DFT results

r2SCAN predicts that In1 Pt6 W1 (P4/mmm) has an absorptive part of the interband relative permittivity at 3 eV of 20 and an absorptive part of the interband relative permittivity at 5 eV of 6.9. r2SCAN gives Au2 Ca2 Ga1 Mg3 (Cm) an absorptive part of the interband relative permittivity at 0.5 eV of 97, an absorptive part of the interband relative permittivity at 0.75 eV of 53, an absorptive part of the interband relative permittivity at 1 eV of 39, an absorptive part of the interband relative permittivity at 1.25 eV of 23, an absorptive part of the interband relative permittivity at 1.5 eV of 16 and an absorptive part of the interband relative permittivity at 2 eV of 15. r2SCAN predicts that Li8AuIn2 (R-3m) has an absorptive part of the interband relative permittivity at 3 eV of 3.4 and an absorptive part of the interband relative permittivity at 5 eV of 4.1. r2SCAN predicts that SrRu2Ga2B (P4/mmm) has an absorptive part of the interband relative permittivity at 0.5 eV of 13, an absorptive part of the interband relative permittivity at 0.75 eV of 20, an absorptive part of the interband relative permittivity at 1 eV of 26, an absorptive part of the interband relative permittivity at 1.25 eV of 15, an absorptive part of the interband relative permittivity at 1.5 eV of 9.8 and an absorptive part of the interband relative permittivity at 2 eV of 12. r2SCAN predicts that BaRhSnGe (P4/nmm) has an absorptive part of the interband relative permittivity at 0.5 eV of 14, an absorptive part of the interband relative permittivity at 0.75 eV of 16, an absorptive part of the interband relative permittivity at 1 eV of 18, an absorptive part of the interband relative permittivity at 1.25 eV of 21, an absorptive part of the interband relative permittivity at 1.5 eV of 20 and an absorptive part of the interband relative permittivity at 2 eV of 12. r2SCAN predicts that Co7 Si6 Y4 (Im-3m) has an absorptive part of the interband relative permittivity at 0.5 eV of 36, an absorptive part of the interband relative permittivity at 0.75 eV of 30, an absorptive part of the interband relative permittivity at 1 eV of 24, an absorptive part of the interband relative permittivity at 1.25 eV of 21, an absorptive part of the interband relative permittivity at 1.5 eV of 27 and an absorptive part of the interband relative permittivity at 2 eV of 25. r2SCAN predicts that Pd4 Sr1 Te2 (P4_2/mnm) has an absorptive part of the interband relative permittivity at 0.5 eV of 16, an absorptive part of the interband relative permittivity at 0.75 eV of 20, an absorptive part of the interband relative permittivity at 1 eV of 23, an absorptive part of the interband relative permittivity at 1.25 eV of 21, an absorptive part of the interband relative permittivity at 1.5 eV of 15 and an absorptive part of the interband relative permittivity at 2 eV of 17. r2SCAN predicts that La2 Pd4 Sn3 Zn1 (P-4m2) has an absorptive part of the interband relative permittivity at 0.5 eV of 92, an absorptive part of the interband relative permittivity at 0.75 eV of 36, an absorptive part of the interband relative permittivity at 1 eV of 22, an absorptive part of the interband relative permittivity at 1.25 eV of 18, an absorptive part of the interband relative permittivity at 1.5 eV of 14 and an absorptive part of the interband relative permittivity at 2 eV of 13. r2SCAN predicts that Cu1 Rh1 Zn2 (Fm-3m) has an absorptive part of the interband relative permittivity at 0.5 eV of 40, an absorptive part of the interband relative permittivity at 0.75 eV of 25, an absorptive part of the interband relative permittivity at 1 eV of 6.5, an absorptive part of the interband relative permittivity at 1.25 eV of 5.2, an absorptive part of the interband relative permittivity at 1.5 eV of 9.6 and an absorptive part of the interband relative permittivity at 2 eV of 12. r2SCAN predicts that BaMg2NiGa (P4/mmm) has an absorptive part of the interband relative permittivity at 3 eV of 14 and an absorptive part of the interband relative permittivity at 5 eV of 4.4. r2SCAN gives Mo1 Nb4 Ti1 (P-3m1) an absorptive part of the interband relative permittivity at 0.5 eV of 161, an absorptive part of the interband relative permittivity at 0.75 eV of 54, an absorptive part of the interband relative permittivity at 1 eV of 24, an absorptive part of the interband relative permittivity at 1.25 eV of 18, an absorptive part of the interband relative permittivity at 1.5 eV of 17 and an absorptive part of the interband relative permittivity at 2 eV of 18. r2SCAN predicts that Pd1 Sn1 Sr1 (P2_1/c) has an absorptive part of the interband relative permittivity at 3 eV of 8.4 and an absorptive part of the interband relative permittivity at 5 eV of 5.4.